[GGA-PBEsol] alpha-quartz O₂Si (space group P3₂21), boron substituting for silicon, 16.7% B: cell length c = 5.321 angstrom, average distance from the dopant site to its 4 nearest neighbors = 1.460 angstrom, ΔV_atom/V_atom = -6.393 %
[rev-vdW-DF2] MoS₃TeW (space group P3m1), chlorine substituting for sulfur (site 2 of 3), 1 in 12 (remark: doubtful): cell length c = 12.72 angstrom
[GGA-PBEsol] KNaO₆Ta₂ (space group P4/mmm), chlorine substituting for oxygen (4-fold site), 1 in 24: cell length c = 7.874 angstrom, average distance from the dopant site to its 2 nearest neighbors = 2.394 angstrom, ΔV_atom/V_atom = 2.080 %
[GGA-PBEsol] AlAs₂In₂Sb (space group Imm2), tin substituting for indium (next to 4 As), 1 in 10 (remark: doubtful): cell length c = 18.37 angstrom
[rev-vdW-DF2] TaSTe (space group P-6m2), Nb substituting for Ta (next to 6 Te), 25% Nb (remark: doubtful): cell length c = 13.29 angstrom
[GGA-PBEsol] alpha-cristobalite GeO₂ (remark: doubtful): cell length c = 7.185 angstrom; vs measured: a = 4.99, c = 7.06 Å (α-cristobalite type)
[PBE+D3(BJ)] 2H-MoS2 (space group P63/mmc), As substituting for S, under +2% of biaxial strain in the (0001) plane, 25% As (remark: doubtful): cell length c = 11.99 angstrom
[r2SCAN meta-GGA] O₈Ti₃Zr (space group Pm), niobium substituting for titanium (site 3 of 3), 1 in 6 (remark: doubtful): cell length c = 9.124 angstrom
[PBE+D3(BJ)] trigonal Te, substitutional bismuth, under +1% of biaxial strain in the (0001) plane, 1 in 27 (remark: doubtful: the k-mesh, or the interpolation on it, may be too coarse): cell length c = 6.011 angstrom, average distance from the dopant site to its 2 nearest neighbors = 3.011 angstrom, ΔV_atom/V_atom = 0.006 %
[GGA-PBEsol] AlO₃Sc (space group R3), zirconium substituting for scandium (site 2 of 2), 1 in 8 (remark: doubtful): cell length c = 13.54 angstrom, average distance from the dopant site to its 6 nearest neighbors = 2.149 angstrom, ΔV_atom/V_atom = 0.946 %
[GGA-PBEsol] AgCl₂Li (space group R3m), tellurium substituting for chlorine (next to 1 Ag and 3 Li), 1 in 14 (remark: doubtful): cell length c = 19.76 angstrom
[rVV10] BN (space group P6̄m2) (remark: doubtful): cell length c = 6.629 angstrom; vs measured: a = 2.504, c = 6.674 Å (α-BN, graphite type)
[rev-vdW-DF2] GeSe2 (space group P-3m1), P substituting for Se, 25% P: cell length c = 5.288 angstrom
[r2SCAN meta-GGA] SrHfSb2Te2 (space group P4mm), In substituting for Sb, 1 in 8: cell length c = 9.424 angstrom, average distance from the dopant site to its 6 nearest neighbors = 3.064 angstrom, ΔV_atom/V_atom = 0.837 %
[GGA-PBEsol] BaHfZn₂ (space group P4/mmm), tantalum substituting for hafnium, 1 in 8: cell length c = 7.595 angstrom, average distance from the dopant site to its 8 nearest neighbors = 2.772 angstrom, ΔV_atom/V_atom = -0.511 %
[PBE+D3(BJ)] 1T-IrTe₂, niobium substituting for iridium, 16.7% Nb: cell length c = 5.466 angstrom, average distance from the dopant site to its 6 nearest neighbors = 2.812 angstrom, ΔV_atom/V_atom = 1.888 %